Computed values

- CrAl3 (space group I4/mmm): r²SCAN unscreened Drude plasma energy 4.32 eV, smallest eigenvalue of the unscreened plasma frequency tensor 3.14 eV, lowest plasmon energy ħω_pl 17.17 eV, solar absorptance of an opaque sample 42 %, fraction of daylight transmitted by a 10-nm-thick film 16 %, bandwidth of hyperbolic dispersion 0.00 eV
- Ti2Ni3Si4 (space group Cmce): r²SCAN unscreened Drude plasma energy 2.81 eV, smallest eigenvalue of the unscreened plasma frequency tensor 2.21 eV, lowest plasmon energy ħω_pl 19.94 eV, solar absorptance of an opaque sample 47 %, fraction of daylight transmitted by a 10-nm-thick film 25 %, bandwidth of hyperbolic dispersion 0.00 eV